DFT results

Crystal  Symmetry  Method  Direct absorption edge (α = 1 μm⁻¹) [eV]  Theoretical absorption threshold measured from the band-gap energy [eV]  Direct absorption edge (α = 10 μm⁻¹) [eV]  Direct-transition absorption coefficient α(589 nm) [per μm]  Limiting efficiency of a 0.5-micrometre-thick solar cell based on the direct absorption spectrum [%]
C13H12ClNO  P-1  r2SCAN+rVV10 shifted to the HSE06 gap  4.46  0.08  4.55  0.00  0.0
BaNi2In8O15  Cmc21  r2SCAN+U shifted to the HSE06 gap  3.55  0.77  4.29  0.00  1.6
TiSr2KCl8  P2/m  r2SCAN+U+rVV10 shifted to the HSE06 gap  4.47  1.68  4.91  0.00  0.0
Tl2PbBr4  Pbam  r2SCAN+rVV10 shifted to the HSE06 gap  3.58  0.28  4.04  0.00  1.0